DFT results

We ran MACE-MPA-0 (machine-learned potential) on Y6Sb5Se (C2/m) and found that its atomic volume is 29.2 Å³/atom.
We ran HSE06 on a (110)-cut slab of NbPt2 (about 10 Å thick) and found that its calculated band gap is 0.00 eV.
When a neutral S vacancy (site 3 of 5) in Pb10S9Se (C2/m) (40-atom cell, from the pure elements) is calculated with LDA (remark: doubtful: it includes the strain energy of another functional's geometry), the formation energy is 2.54 eV.
We ran r²SCAN+rVV10 on the elpasolite Rb2NaNiF6 (110) surface (5.9 Å film) (remark: doubtful: it includes the strain energy of another functional's geometry) and found that its E_surf is 0.41 J/m².
When the Ag2Cu7 (110) surface (I4/mmm) (5.8 Å film) is calculated with r²SCAN+SOC, the N(E) within ~0.2 eV of E_F is 0.280 states/eV per atom.
We ran PBEsol on the UOSe (100) surface (P4/nmm) (7.6 Å film) (remark: doubtful) and found that its work function φ is 4.08 eV.
When neutral antisite Al on the Pb sublattice (site 2 of 2) in NaAlPb2O6 (R3) (40-atom cell) is calculated with DD-r²SCANH (remark: doubtful), the calculated largest energy gap near the Fermi level is 1.149 eV.
When TaRuFeAl (F-43m) is calculated with r2SCAN, the atomic volume is 13.7 Å³/atom.
We ran PET-OMAD-S (machine-learned potential) on Ag4Cd2SnGeS8 (Pm) and found that its incompressibility is 59 GPa.
When Ti4Zn (I4/mmm) is calculated with r²SCAN+D3(BJ), the N(E) within ~0.4 eV of E_F is 1.130 states/eV per atom.
When a neutral Mo vacancy in MoPt3Ni3 (P63/m) (28-atom cell) is calculated with HSE06, the N(E) within ~0.4 eV of E_F is 0.649 states/eV per atom.
We ran HSE06 on Sn incorporated on the Ga sublattice (site 2 of 6) in Ga6P5Sb (P3m1) (1 in 24) and found that its calculated HOMO-LUMO energy gap ΔE_HL is 0.000 eV.
We ran LDA on SrY2O4 (Fd-3m) and found that its E_f is -3.69 eV/atom.
We ran r2SCAN on LuPo (Fm-3m) and found that its N(E) within ~0.4 eV of E_F is 0.679 states/eV per atom.
We ran r²SCAN+D3(BJ)-ATM on the TiTa4Mo5 (110) surface (P4/mmm) (6.8 Å film) (remark: doubtful) and found that its N(E) within ~0.2 eV of E_F is 0.929 states/eV per atom.
We ran rVV10 on a 2D sheet of VSe2 (R3m) (1 layer) and found that its E_f is -0.55 eV/atom.